Task: estimate the optB88-vdW//rev-vdW-DF2 result for the surface reaction Mo(CH2CHCHCH2)3(ads) + O(ads) → Mo(CH2CHCHCH2)2(ads) + CH2CHCH(CH2)O(ads) on Mo(110) (remark: this method puts whole depositions too far uphill).
Answer: reaction energy (each species adsorbed separately) 0.94 eV